Calculations on PtPdSi2 (Pmc21) with DFT (PBEsol) (remark: without LO-TO splitting) yield a maximum zone-center phonon frequency (no LO-TO splitting) of 393 cm^-1.
Calculations on the (10-10) intermetallic Y₂ZrZn₃ surface (P-3m1, #164) (t_film = 16.8 Å) with PET-OMAD-S (machine-learned potential) yield a γ_surf of 1.2 J/m2.
With DFT (PBEsol), we obtain for Cr incorporated on the Mo sublattice (Cr_Mo) in zirconium tungsten molybdenum sulfide ZrWMo₂S₈ (P-6m2, #187) (substitution level 1/6) a D(E) averaged from about 0.4 eV below to about 0.4 eV above E_F of 0.153 states/eV per atom.
Calculations on a (311) thin film of intermetallic IrSn₂ (roughly 8 Å in thickness, outermost Sn sites occupied by Pb) with HISS yield a calculated bandgap energy of 0.0 eV.
Calculations on the (10-10) intermetallic Mg₃RuRh₂Sn₃ surface (P-62m, #189) (t_film = 19.5 Å) with r2SCAN+D3(BJ)-ATM yield a calculated bandgap energy of 0.0 eV.
With BEEF-vdW, we obtain for the (1 0 1) intermetallic NiAuIn₄ surface (P4/mmm, #123) (t_film = 14.6 Å) (remark: doubtful: it includes the strain energy of another functional's geometry) a γ_surf of 0.6 J/m2.
Calculations on W substituting for Ta in KLa2TaO6 (R3) (1 in 4) with TASK yield a cell spin magnetic moment of 1 Bohr magnetons and a largest local spin magnetic moment μ_spin of 0.731 Bohr magnetons.
With MACE-MPA-0 (machine-learned potential), we obtain for V2RhC (R3m) a wavenumber of the lowest-lying optical phonon at the Brillouin zone centre (negative if imaginary) of 100.8 cm^-1.
With HSE03, we obtain for the (0 1 0) surface of magnesium lutetium titanium oxide MgLu₂TiO₆ (P2₁/c, #14) (t_film = 5.5 Å) an ionization energy of 6.6 eV.
Calculations on the (0 1 0) surface of lithium metaplumbate (Li₂PbO₃) (C2/c, #15) (t_film = 4.6 Å) with DFT (PBEsol) yield an ionization energy of 5.1 eV.
With optB88-vdW, we obtain for the (0 1 0) Y₆As₅Bi surface (C2/m, #12) (t_film = 6.2 Å) a calculated bandgap energy of 0.0 eV.
Calculations on the (11-20) surface of vanadium silver sulfide V₃AgS₆ (R-3, #148) (t_film = 5.5 Å) with DFT (r2SCAN) yield an EA of 5.4 eV.
Calculations on a sheet of InTaOBr4 (C2) (1 layer) with rVV10 yield an E_f of -1.5 eV/atom.
With DFT (r2SCAN), we obtain for Cd incorporated on the Ti sublattice (Cd_Ti) in intermetallic Ti₂Ag (I4/mmm, #139) (10% Cd doping) a cell length a of 2.929 angstrom, a unit-cell parameter c of 12.07 angstrom, an avg. dopant–NN distance (12 neighbors) of 2.902 angstrom and a relative variation of the volume per atom of 1.057 %.
With DFT (r2SCAN), we obtain for Ni2C (I4/mcm) a D(E) averaged from about 0.4 eV below to about 0.4 eV above E_F of 0.488 states/eV per atom.
Calculations on Ti4Pt3NiGe4 (R3m) with hybrid DFT (HSE06) yield a calculated max. energy gap near E_F of 1.228 eV and a calculated gap between the highest occupied and lowest unoccupied levels of 1.228 eV.